First-principles data

Task: estimate the GGA-PBEsol result for orthorhombic AlSc₂N₃ in Immm.
Answer: harmonic average of the effective mass of holes over crystal directions 0.394 m₀

Task: estimate the rev-vdW-DF2 result for Hf4SSe7 in Cm (+1.2% biaxial strain in the (100) plane).
Answer: harmonic average of the effective mass of holes over crystal directions 0.430 m₀

Q: What does GGA-PBEsol give for monoclinic ScLaSi₂O₇ in C2 (-3% isotropic strain within the (001) plane) (remark: doubtful)?
A: The harmonic average of the effective mass of holes over crystal directions is 1.665 m₀.

Task: estimate the GGA-PBE result for rhombohedral HgPbS₂ in R3m.
Answer: harmonic average of the effective mass of holes over crystal directions 0.771 m₀

Task: estimate the GGA-PBE result for tetragonal Ti₂SrBaO₆ in P4/mmm ([001] axis strained by +1.5%, remaining dimensions unchanged) (remark: doubtful).
Answer: harmonic average of the effective mass of holes over crystal directions 1.181 m₀

Task: estimate the SCAN result for trigonal Ga₂In₂SSe₃ in P3m1 (+2% isotropic strain within the (0001) plane).
Answer: harmonic average of the effective mass of holes over crystal directions 0.340 m₀

Task: estimate the GGA-PBE result for monoclinic AlGa₂Sc₃N₆ in Cm.
Answer: harmonic average of the effective mass of holes over crystal directions 0.946 m₀

Task: estimate the GLLB-SC result for Rb2SBr3I3 in R3m (+4.5% shear strain between [0001] and [1-100]) (remark: doubtful).
Answer: harmonic average of the effective mass of holes over crystal directions 0.897 m₀

Q: What does PBE+D3(BJ) give for rhombohedral Li₂PNbS₆ in R3 (uniaxially strained by +1% along [11̄00]) (remark: doubtful)?
A: The harmonic average of the effective mass of holes over crystal directions is 1.387 m₀.

Q: What does GGA-PBE give for monoclinic AlGaO₃ in Cm (uniaxially strained by +2% along [010])?
A: The harmonic average of the effective mass of holes over crystal directions is 4.118 m₀, the ΔE vs. the undeformed cell is 3.385 meV atom⁻¹ and the uniaxial stress (tension positive) is 5.410 GPa.

Task: estimate the GFN1-xTB (tight binding) result for monoclinic MoSeS in C2/m (+1% isotropic strain within the (100) plane) (remark: doubtful: it relaxed to a cell whose proportions differ from the given one's by over 8%).
Answer: harmonic average of the effective mass of holes over crystal directions 1.337 m₀, ΔE vs. the undeformed cell 1.993 meV atom⁻¹ and average of the two in-plane principal stresses (tension taken as positive) 1.643 GPa

Task: estimate the GGA-PBE result for Ba4AlGa3Si4H4 in P3m1.
Answer: harmonic average of the effective mass of holes over crystal directions 0.491 m₀